Task: estimate the HSE06 result for a (001) film of Sc3Zr2Co2 (about 15 Å thick (on the ordered crystal's own axes)).
Answer: density of states within about 0.2 eV of the Fermi level 0.955 states/eV per atom

Task: estimate the r2SCAN+rVV10 result for a 2D sheet of 2H-vanadium disulfide (4 layers thick).
Answer: density of states within about 0.2 eV of the Fermi level 0.151 states/eV per atom, spin polarisation near the Fermi level -53.06 % and largest spin moment on one atom 1.018 μB

Q: What does r2SCAN give for the (110) surface plane of tungsten dioxide [#225] (6.9 Å slab)?
A: The density of states within about 0.2 eV of the Fermi level is 0.657 states/eV per atom.

Q: What does r2SCAN give for the (110) surface plane of AuInSb [#216] (4.7 Å slab)?
A: The density of states within about 0.2 eV of the Fermi level is 0.439 states/eV per atom.